Simulation summary

Task: estimate the rev-vdW-DF2 result for a (11-20) slab of MoRuGe (P-6m2, no. 187) (t_film = 4.2 Å).
Answer: D(E) averaged from about 0.2 eV below to about 0.2 eV above EF 0.876 states/eV per atom